First-principles data

Q: What does hybrid DFT (HSE06) give for a neutral Mg vacancy (site 1 of 2) in Mg2Cd3ZnSe6 in Cm (36-atom cell, from the pure elements) (remark: doubtful: it includes the strain energy of another functional's geometry)?
A: The formation energy is 5.77 eV.

Task: estimate the N12 result for the (110) surface of Hf2Zr3C2N3 in I4/mmm (9.2 Å film) (remark: doubtful: it includes the strain energy of another functional's geometry).
Answer: surface formation energy 1.63 J m-2

Task: estimate the HISS+SOC result for trigonal In3AlAs2Sb2 (11-20) in P3m1 (4.4-Å-thick slab).
Answer: electron affinity 3.50 eV

Task: estimate the DFT (r2SCAN) result for tetragonal FrCuF3 in I4/mcm.
Answer: lattice parameter along the a axis 6.652 Å, length of lattice vector c 7.868 Å, ρ_calc 6.555 g cm⁻³, average nearest-neighbor distance 2.121 Å and minimum nearest-neighbour distance 1.843 Å

Q: What does MS-PBEl give for LaBiFe2O6 in R32?
A: The net magnetization is 0.98 μB per atom.

Task: estimate the DFT (r2SCAN) result for tetragonal Mg4Sc5Ni (101) in P4/mmm (12.6-Å-thick slab).
Answer: average nearest-neighbor distance 2.931 Å, film thickness (nucleus to nucleus) 12.30 Å and minimum nearest-neighbour distance 2.434 Å

Task: estimate the r2SCAN+D3(BJ) result for a F_i× center in trigonal Hf2ZrTiSe8 in P3m1 (36-site supercell, all Δμ = 0 relative to the elemental phases).
Answer: formation energy -1.57 eV

Task: estimate the vdW-DF-cx result for tetragonal dititanium carbide in I4_1/amd.
Answer: electronic density of states near the Fermi level (within about 0.4 eV) 0.539 states/eV per atom

Q: What does hybrid DFT (HSE06) give for monoclinic Mg3Zn3S5Se (010) in Cm (17.7-Å-thick slab)?
A: The E_vac − E_VBM is 6.74 eV.

Task: estimate the DFT (r2SCAN) result for a Mn_Ni× center (site 3 of 3) in monoclinic Mn2Fe3Ni5 in P2/m (30-site supercell).
Answer: spin polarization near EF -35.31 %, net spin magnetic moment per cell 57.44 Bohr magnetons and maximum site-projected spin moment 3.479 Bohr magnetons

Task: estimate the BLYP result for tetragonal TaPd8 (100) in I4/mmm (4.1-Å-thick slab).
Answer: electronic density of states near the Fermi level (within about 0.2 eV) 1.234 states/eV per atom

Q: What does hybrid DFT (HSE06) give for the (110) surface of CsAgS3 in C2/c (10.3 Å film) (remark: doubtful: a label or description may not fit the structure that was computed)?
A: The theoretical direct band gap is 2.585 eV.

Task: estimate the DFT (r2SCAN) result for ZrCoCuSi2 in F222.
Answer: lattice parameter along the a axis 5.255 Å, cell parameter along the b axis 5.256 Å, length of lattice vector c 9.965 Å, ρ_calc 6.513 g cm⁻³, average nearest-neighbor distance 2.402 Å and mean nearest-neighbour (NN) distance of cobalt for a coordination number of 8 2.456 Å

Q: What does HISS give for cubic Rb2NaRhF6 (110) in Fm-3m (9.0-Å-thick slab)?
A: The theoretical direct band gap is 5.271 eV.

Task: estimate the DFT (PBEsol) result for a thin film exposing the (001) face of CaCo4Sn6 (film thickness ~9 Å, plane indexed on the ordered lattice, Ge replacing the outermost Sn atoms).
Answer: electron affinity 4.70 eV

Q: What does hybrid DFT (HSE06) give for triclinic AlIn5Ga6O18 in P1?
A: The E_onset (α = 10 μm⁻¹) is 4.804 eV, the optical reflectivity at a wavelength of 589 nm is 7.295 %, the real part of the complex refractive index at 589 nm is 1.740, the k at 589 nm is 0.000, the real part of the complex refractive index at 193 nm is 1.866 and the k at 193 nm is 0.439.